{"formula": "cubic MgO", "sg": "Fm-3m, #225", "observed": "formation enthalpy = -601 kJ/mol (298 K)", "xc": "r²SCAN+D3(BJ)", "formation energy per atom [eV per atom]": -3.04}
{"formula": "BaV3O6", "sg": "R3m", "xc": "PBE+U", "formation energy per atom [eV per atom]": -2.24}
{"formula": "ErV2Fe10", "sg": "Immm", "xc": "DFT (PBE)", "formation energy per atom [eV per atom]": -0.08}
{"formula": "monoclinic BaMgTe4", "sg": "P2_1/c, #14", "xc": "DFT (PBEsol)", "formation energy per atom [eV per atom]": -0.75}
{"formula": "tetragonal MgP2O6", "sg": "P4_2/mnm, #136", "xc": "DFT (PBEsol)", "remark": "doubtful", "formation energy per atom [eV per atom]": -2.10}
{"formula": "monoclinic HfNb2GeO8", "sg": "Cm, #8", "xc": "AM05", "formation energy per atom [eV per atom]": -2.56}
{"formula": "trigonal MnZnSeTe", "sg": "P3m1, #156", "xc": "DFT (PBE)", "remark": "not the ground state", "formation energy per atom [eV per atom]": -0.20}
{"formula": "orthorhombic Ba4AuVO6", "sg": "Cmcm, #63", "xc": "PBE+U", "formation energy per atom [eV per atom]": -2.48}
{"formula": "trigonal NbWSSe3", "sg": "P3m1, #156", "xc": "r2SCAN meta-GGA", "remark": "doubtful: it includes the strain energy of another functional's geometry", "formation energy per atom [eV per atom]": -0.83}
{"formula": "CsKSn2Cl6", "sg": "P4/mmm", "xc": "r2SCAN meta-GGA", "remark": "doubtful: it includes the strain energy of another functional's geometry", "formation energy per atom [eV per atom]": -1.57}
{"formula": "trigonal ordered SnS1.4Se0.6", "sg": "P3m1, #156", "case": "ordered, space group P3m1, 20% unlike pairs", "xc": "PET-MAD-S 1.6+D3(BJ) (machine-learned potential)", "formation energy per atom [eV per atom]": -0.54}
{"formula": "cubic CaTlBi", "sg": "F-43m, #216", "xc": "PBE+D3", "formation energy per atom [eV per atom]": -0.31}
{"formula": "orthorhombic Mg2Pb3S4Se", "sg": "Imm2, #44", "xc": "PET-OMat-S (machine-learned potential)", "formation energy per atom [eV per atom]": -0.80}
{"formula": "tetragonal ZrWO5", "sg": "I4mm, #107", "xc": "DFT (PBEsol)", "formation energy per atom [eV per atom]": -2.57}
{"formula": "NaLaRu2O6", "sg": "I-42m", "xc": "DFT (PBE)", "formation energy per atom [eV per atom]": -1.66}
{"formula": "monoclinic RuRhAl2", "sg": "Pm, #6", "xc": "DFT (PBEsol)", "formation energy per atom [eV per atom]": -0.91}